DFT results

Formula; Symmetry; Case; Functional; Remark; Conductance in the ballistic limit [G₀]; Ballistic Landauer conductance per cross-sectional area G/A [×10¹⁵ S/m²]; Ballistic G/A as a fraction of the bulk value; Bulk-normalized conductivity (CRTA, same τ as bulk)
WSi2; I4/mmm; free-standing wire, 0.63 nm across and running along [001],, longitudinal transport at 300 K, one 18-atom W6Si12 unit per period; DFT-r2SCAN; not checked against measurements; 2.92; 0.730; 5.42; 2.76